Task: estimate the PBEsol result for HfTi2GeO8 in Immm.
Answer: computed Eg (direct) 1.796 eV

Task: estimate the WC result for Rh substituting for Si in Si2CN4 in Aea2 (6.25% Rh) (remark: doubtful).
Answer: computed largest energy gap near the Fermi level 1.400 eV

Task: estimate the PET-OMat-S (machine-learned potential) result for the Zr-Rh compound Zr₂Rh₂₅ in I4/mmm, tetragonal (intermediate pair).
Answer: pairwise interaction energy ΔE_int (positive = repulsive) -0.056 eV

Q: What does r²SCAN give for an aluminum atom occupying a silicon lattice site in Cu₂SiSSe₂ in Cmc2₁, orthorhombic (1 of 6 replaced)?
A: The substitution energy is -1.39 eV.

Task: estimate the r2SCAN+D3(BJ) result for an arsenic atom occupying a tellurium lattice site (site 2 of 2) in Pt₅Se₆Te₄ in P3̄m1, trigonal (1 of 12 replaced).
Answer: lattice parameter a 3.850 Å, unit-cell edge length c 26.02 Å, mean distance between the dopant and its 3 nearest neighbours 2.509 Å and relative change in volume per atom -0.411 %

Task: estimate the M06-SX result for H substituting for N in TaN in P-62m (1 in 18).
Answer: average DOS within approximately ±0.4 eV of the Fermi level 0.097 states/eV per atom

Q: What does r²SCAN give for the Fe-Co-Al compound Fe₂CoAl in F4̄3m, cubic (remark: doubtful; without LO-TO splitting)?
A: The top zone-centre optical mode is 360 1/cm.

Task: estimate the r²SCAN result for the (110) surface of Ta5Mo4Pt in P4/mmm (6.8 Å film) (remark: doubtful).
Answer: average DOS within approximately ±0.2 eV of the Fermi level 0.855 states/eV per atom